Calculated properties

We ran HSE06-D3(BJ)//r2SCAN+rVV10 on the etch step (*Ge)2(*GeH)SiF + HF(g) + H2O(g) → (*Ge)(*GeH)SiF2 + *GeH + H2O(g) (HF breaking the Si-Ge back bond, with H2O as the proton's relay) on Si0.5Ge0.5(100)-(2×1), with one H on each dimer atom (at the Si that starts bonded to F at 1.61, Ge at 2.38, Ge at 2.39 and Ge at 2.45 Å, whose 2.39 Å bond breaks, 1.22 nm² cell) (remark: its k-points omit Γ, so the gap may be too wide; one random arrangement of the alloy; the saddle covers only a later part of the step) and found that its calculated energy gap Eg of the thin slab with its surface states at the transition state is 1.83 eV.
When the reaction O-InMe2* + H2Se → O-InMe(SeH)* + CH4 (co-reactant's ligand exchange; following O-H* + InMe3 → O-InMe2* + CH4; the grafted In is bonded to one O and one OH of the surface) on α-cristobalite SiO₂(101) at a hydroxyl coverage of 4.9 nm⁻² (one OH per silanol Si) (1.63 nm² cell) is calculated with HSE06-D3(BJ)//r2SCAN+rVV10, the calculated band gap of the thin slab before the reaction step (surface states included) is 5.89 eV, the E_HOMO − E_vac of the slab before the reaction step is -7.14 eV, the pre-reaction slab LUMO (vs. vacuum) is -1.25 eV, the calculated band gap Eg of the thin slab with surface states at the transition-state geometry is 5.47 eV, the calculated final-state band gap Eg of the thin slab (with surface states, without any gas-phase product) is 5.41 eV and the slab HOMO energy vs. vacuum after reaction (any gas-phase product removed) is -6.97 eV.
When the reaction Ga(CH3)3(g) → Ga(CH3)2* + CH3* (dissociative adsorption) at the two atoms of one dimer (bare Si and bare Si) on otherwise chlorine-covered, 2×1-reconstructed (001) surface of silicon (2.36 nm² cell) is calculated with HSE06-D3(BJ)//r2SCAN+rVV10 (remark: its k-points omit Γ, so the gap may be too wide), the calculated band gap of the thin slab before the reaction step (surface states included) is 1.56 eV, the E_HOMO − E_vac of the slab before the reaction step is -6.32 eV, the pre-reaction slab LUMO (vs. vacuum) is -4.76 eV and the calculated E_LUMO − E_HOMO of the thin slab with the products on the surface (surface states counted) is 2.28 eV.
When the etch step (*Ge)(*GeH)2GeCl + Cl2(g) → (*Ge)(*GeH)GeCl2 + *GeHCl (Cl2 breaking the Ge-Ge chain bond) on Ge(110):H (1 H per top Ge) (1.36 nm² cell) is calculated with HSE06-D3(BJ)//r2SCAN+rVV10 (remark: its k-points omit Γ, so the gap may be too wide), the calculated initial thin-slab band gap including surface states is 2.47 eV, the E_HOMO − E_vac of the slab before reaction is -5.37 eV and the E_LUMO (slab, before reaction, vs. vacuum) is -2.90 eV.